Calculated properties

* Fm-3m sodium bromide (100)/P6_3/mmc lanthanum fluoride selenide (10-10) heterojunction: r2SCAN+rVV10 with HSE06 band edges valence band offset (NaBr relative to LaSeF) -1.26 eV, conduction band offset (NaBr relative to LaSeF) 1.63 eV
* Fm-3m sodium iodide (100)/P2_1/c Ag2SiS3(001) heterojunction: r2SCAN+rVV10 with HSE06 band edges valence band offset (NaI relative to Ag2SiS3) -0.747 eV, conduction band offset (NaI relative to Ag2SiS3) 1.21 eV
* I4_1/amd scandium phosphate (100)/P4_2/mnm titanium dioxide (110) heterojunction: r2SCAN+rVV10 with HSE06 band edges valence band offset (ScPO4 relative to TiO2) -1.47 eV, conduction band offset (ScPO4 relative to TiO2) 1.86 eV
* Fd-3m carbon(100)/Pna2_1 zinc silicon nitride (010) heterojunction: r2SCAN+rVV10 with HSE06 band edges valence band offset (C relative to ZnSiN2) 2.07 eV, conduction band offset (C relative to ZnSiN2) 2.49 eV
* F-43m gallium phosphide (110)/Pmc2_1 ScAlN2(010) [wurtzite (10-10)] heterojunction, lattice match 2: r2SCAN+rVV10 with HSE06 band edges valence band offset (GaP relative to ScAlN2) 1.63 eV, conduction band offset (GaP relative to ScAlN2) -0.371 eV
* I4_1/a barium tungstate (001)/I4_1/a barium molybdate (001) heterojunction: r2SCAN+rVV10 with HSE06 band edges valence band offset (BaWO4 relative to BaMoO4) -0.0297 eV, conduction band offset (BaWO4 relative to BaMoO4) 0.662 eV
* Fm-3m strontium fluoride (111)/P6_3/mmc BaAgSb(0001) heterojunction: r2SCAN+rVV10 with HSE06 band edges valence band offset (SrF2 relative to BaAgSb) -8.18 eV, conduction band offset (SrF2 relative to BaAgSb) 0.539 eV
* Pbcm thallium fluoride (100)/R-3c alumina(11-23) heterojunction: r2SCAN+rVV10 with HSE06 band edges valence band offset (TlF relative to Al2O3) 0.582 eV, conduction band offset (TlF relative to Al2O3) -4.12 eV
* Pm-3m scandium fluoride (100)/P4/nmm bismuth oxychloride (001) heterojunction: r2SCAN+rVV10 with HSE06 band edges valence band offset (ScF3 relative to BiOCl) -2.92 eV, conduction band offset (ScF3 relative to BiOCl) 2.51 eV
* P6_3mc beryllium oxide (10-10)/Pnma germanium monosulfide (100) heterojunction: r2SCAN+rVV10 with HSE06 band edges valence band offset (BeO relative to GeS) -3.88 eV, conduction band offset (BeO relative to GeS) 4.03 eV
* P6_3/mmc boron nitride (0001)/Pnma thorium diselenide (001) heterojunction: r2SCAN+rVV10 with HSE06 band edges valence band offset (BN relative to ThSe2) -2.77 eV, conduction band offset (BN relative to ThSe2) 1.70 eV
* Fm-3m CaF2(111) on I-42d MgGeP2(110): r2SCAN+rVV10 with HSE06 band edges valence band offset (CaF2 relative to MgGeP2) -5.05 eV, conduction band offset (CaF2 relative to MgGeP2) 2.36 eV
* P6_3/mmc Al5C3N(0001)/C2/c CaGa4O7(20-1) heterojunction: r2SCAN+rVV10 with HSE06 band edges valence band offset (Al5C3N relative to CaGa4O7) 2.53 eV, conduction band offset (Al5C3N relative to CaGa4O7) 0.346 eV
* P-4m2 InGaP2(112) [zincblende (110)]/F-43m aluminum arsenide (110) heterojunction: r2SCAN+rVV10 with HSE06 band edges valence band offset (InGaP2 relative to AlAs) 0.204 eV, conduction band offset (InGaP2 relative to AlAs) 0.00511 eV
* P4_2/nmc zirconia(100)/R-3c Ba3W2O9(01-12) heterojunction: r2SCAN+rVV10 with HSE06 band edges valence band offset (ZrO2 relative to Ba3W2O9) 0.245 eV, conduction band offset (ZrO2 relative to Ba3W2O9) 1.01 eV
* P6_3/mmc molybdenum ditelluride (0001)/R-3c alumina(0001) heterojunction: r2SCAN+rVV10 with HSE06 band edges valence band offset (MoTe2 relative to Al2O3) 2.04 eV, conduction band offset (MoTe2 relative to Al2O3) -4.95 eV